Simulation summary

We ran HSE06 on CdCr2VO6 (R3) (R3 atomic arrangement with 100% mixed pairs) and found that its largest spin moment on one atom is 2.913 μB.